Calculated properties

ωB97M-V/SMD//B3LYP-D4 run on the second transition state in the aqueous oxidation of the Si-Si bond of SiF2-Si on an edge of a ten-atom cage cut from silicon and capped with H, as on a (100) face (a cluster model of silicon) by H2SO5, 3 further explicit waters, etchant at 1 mol/L, its parts already together, multistep oxidation; at this point: Si-O forms, Si-Si breaks, O-O breaks and H transfer finished: Wiberg bond index (WBI) for the Si-Si bond to the departing group = 0.75, net atomic charge of the silicon centre from intrinsic atomic orbitals = 1.23 e, intrinsic atomic orbital (IAO) charge of the departing silicon = 0.00 e
ωB97M-V/SMD//B3LYP-D4 run on the intermediate in the aqueous oxidation of the Si-Si bond of SiF3-SiH2PH2 (a cluster model of phosphorus-doped silicon) by HO2⁻, 3 further explicit waters, etchant at 1 mol/L, multistep oxidation; at this point: adduct finished: Wiberg bond index (WBI) for the Si-Si bond to the departing group = 0.84, net atomic charge of the silicon centre from intrinsic atomic orbitals = 1.65 e, intrinsic atomic orbital (IAO) charge of the departing silicon = 0.27 e, new-bond Si–O Wiberg index = 0.55
ωB97M-V/SMD//B3LYP-D4 run on the second transition state in the aqueous oxidation of the Si-Si bond of SiF2-Si on an edge of a ten-atom cage cut from silicon and capped with H, as on a (100) face (a cluster model of silicon) by peracetic acid with HF, 3 further explicit waters, etchant at 1 mol/L, its parts already together, multistep oxidation; at this point: Si-O forms, Si-Si breaks, O-O breaks and 2 H transfers finished: Wiberg bond index (WBI) for the Si-Si bond to the departing group = 0.73, net atomic charge of the silicon centre from intrinsic atomic orbitals = 1.26 e, intrinsic atomic orbital (IAO) charge of the departing silicon = 0.01 e
ωB97M-V/SMD//B3LYP-D4 run on first reaction intermediate for HF2⁻(aq) cleaving the Si-Si bond of Si(OH)3-Si(SiH3)3 (a silicon cluster model), 3 further explicit waters, etchant at 1 mol/L, associative path; at this point: adduct finished: Wiberg bond index (WBI) for the Si-Si bond to the departing group = 0.83, net atomic charge of the silicon centre from intrinsic atomic orbitals = 1.60 e, intrinsic atomic orbital (IAO) charge of the departing silicon = -0.28 e, new-bond Si–F Wiberg index = 0.45
ωB97M-V/SMD//B3LYP-D4 run on the intermediate in the aqueous oxidation of the Si-Si bond of SiH2(SiH3)-SiH3 (a cluster model of silicon) by HO2⁻, 6 further explicit waters, etchant at 1 mol/L, multistep oxidation; at this point: with the bond whole finished: Wiberg bond index (WBI) for the Si-Si bond to the departing group = 0.93, net atomic charge of the silicon centre from intrinsic atomic orbitals = 0.14 e, intrinsic atomic orbital (IAO) charge of the departing silicon = 0.53 e
ωB97M-V/SMD//B3LYP-D4 run on transition state in the aqueous oxidation of the Si-Si bond of SiH-Si at a corner of a ten-atom cage cut from silicon and capped with H, as on a (111) face (a cluster model of silicon) by H2O2 with HCl, 3 further explicit waters, etchant at 1 mol/L, its parts already together, one-step oxidation; at this point: 2 Si-O bonds form, Si-Si breaks, O-O breaks and 2 H transfers finished: Wiberg bond index (WBI) for the Si-Si bond to the departing group = 0.80, net atomic charge of the silicon centre from intrinsic atomic orbitals = 0.02 e, intrinsic atomic orbital (IAO) charge of the departing silicon = 0.45 e, Wiberg bond order (WBO) of the forming silicon–oxygen bond = 0.12
ωB97M-V/SMD//B3LYP-D4 run on first reaction intermediate for NH2O⁻(aq) cleaving the Si-Si bond of SiH(SiH3)(OH)-SiH3 (a silicon cluster model), 3 further explicit waters, etchant at 1 mol/L, associative path; at this point: adduct finished: Wiberg bond index (WBI) for the Si-Si bond to the departing group = 0.92, net atomic charge of the silicon centre from intrinsic atomic orbitals = 0.74 e, intrinsic atomic orbital (IAO) charge of the departing silicon = 0.32 e
ωB97M-V/SMD//B3LYP-D4 run on intermediate in the aqueous oxidation of the Si-Si bond of SiHF-Si on an edge of a ten-atom cage cut from silicon and capped with H, as on a (100) face (a cluster model of silicon) by H2O2 with HF, 3 further explicit waters, etchant at 1 mol/L, its parts already together, multistep oxidation; at this point: adduct finished: Wiberg bond index (WBI) for the Si-Si bond to the departing group = 0.91, net atomic charge of the silicon centre from intrinsic atomic orbitals = 0.81 e, intrinsic atomic orbital (IAO) charge of the departing silicon = -0.01 e, new-bond Si–O Wiberg index = 0.39
ωB97M-V/SMD//B3LYP-D4 run on first intermediate along the aqueous F⁻-mediated breaking of the Si-Si bond in Si(SiH3)F2-SiH3 (model cluster for silicon), 1 further explicit water, etchant at 1 mol/L, associative path; at this point: adduct finished: Wiberg bond index (WBI) for the Si-Si bond to the departing group = 0.91, net atomic charge of the silicon centre from intrinsic atomic orbitals = 1.24 e, intrinsic atomic orbital (IAO) charge of the departing silicon = 0.30 e
ωB97M-V/SMD//B3LYP-D4 run on second transition state in the aqueous oxidation of the Si-Si bond of SiH(OH)-Si on an edge of a ten-atom cage cut from silicon and capped with H, as on a (100) face (a cluster model of silicon) by H2O2 with HF, 3 further explicit waters, etchant at 1 mol/L, its parts already together, multistep oxidation; at this point: Si-O forms, Si-Si breaks, O-O breaks and 3 H transfers finished: Wiberg bond index (WBI) for the Si-Si bond to the departing group = 0.68, net atomic charge of the silicon centre from intrinsic atomic orbitals = 0.88 e, intrinsic atomic orbital (IAO) charge of the departing silicon = -0.01 e
ωB97M-V/SMD//B3LYP-D4 run on the second transition state in the aqueous cleavage of the Si-Si bond of Si(OH)3-Si(SiH3)2GeH3 (a cluster model of SiGe) by F⁻, 3 further explicit waters, etchant at 1 mol/L, associative path; at this point: Si-Si breaks finished: Wiberg bond index (WBI) for the Si-Si bond to the departing group = 0.36, net atomic charge of the silicon centre from intrinsic atomic orbitals = 1.84 e, intrinsic atomic orbital (IAO) charge of the departing silicon = -0.47 e
ωB97M-V/SMD//B3LYP-D4 run on the intermediate in the aqueous oxidation of the Si-Si bond of SiHF2-SiH3 (a cluster model of silicon) by peracetic acid with HF, 3 further explicit waters, etchant at 1 mol/L, its parts already together, multistep oxidation; at this point: adduct finished: Wiberg bond index (WBI) for the Si-Si bond to the departing group = 0.93, net atomic charge of the silicon centre from intrinsic atomic orbitals = 1.30 e, intrinsic atomic orbital (IAO) charge of the departing silicon = 0.30 e, new-bond Si–O Wiberg index = 0.39
ωB97M-V/SMD//B3LYP-D4 run on earliest transition state on the aqueous H2SO5 oxidation path of the Si-Si bond of the silicon cluster SiH2F-SiH3, 3 further explicit waters, etchant at 1 mol/L, its parts already together, multistep oxidation; at this point: Si-O forms and H transfer finished: Wiberg bond index (WBI) for the Si-Si bond to the departing group = 0.94, net atomic charge of the silicon centre from intrinsic atomic orbitals = 0.93 e, intrinsic atomic orbital (IAO) charge of the departing silicon = 0.31 e, Wiberg bond order (WBO) of the forming silicon–oxygen bond = 0.44
ωB97M-V/SMD//B3LYP-D4 run on intermediate in the aqueous cleavage of the Si-Si bond of SiH2(SiH3)-SiH3 (a cluster model of silicon) by HF, 1 further explicit water, etchant at 1 mol/L, associative path; at this point: adduct (remark: a structure keeps a stray imaginary mode) finished: Wiberg bond index (WBI) for the Si-Si bond to the departing group = 0.81, net atomic charge of the silicon centre from intrinsic atomic orbitals = 0.59 e, intrinsic atomic orbital (IAO) charge of the departing silicon = 0.19 e, new-bond Si–F Wiberg index = 0.33
ωB97M-V/SMD//B3LYP-D4 run on SiH2(SiH3)-SiH3 silicon model cluster at the second transition state of aqueous H2O2 oxidation of its Si-Si bond, 6 further explicit waters, etchant at 1 mol/L, multistep oxidation; at this point: Si-O forms, Si-Si breaks, O-O breaks and H transfer finished: Wiberg bond index (WBI) for the Si-Si bond to the departing group = 0.71, net atomic charge of the silicon centre from intrinsic atomic orbitals = 0.15 e, intrinsic atomic orbital (IAO) charge of the departing silicon = 0.65 e, Wiberg bond order (WBO) of the forming silicon–oxygen bond = 0.17
ωB97M-V/SMD//B3LYP-D4 run on the first transition state in the aqueous cleavage of the Si-Si bond of SiH3-SiH3 (a cluster model of silicon) by OH⁻, 6 further explicit waters, etchant at 1 mol/L, associative path; at this point: Si-O forms and H transfer finished: Wiberg bond index (WBI) for the Si-Si bond to the departing group = 0.99, net atomic charge of the silicon centre from intrinsic atomic orbitals = 0.45 e, intrinsic atomic orbital (IAO) charge of the departing silicon = 0.36 e, Wiberg bond order (WBO) of the forming silicon–oxygen bond = 0.18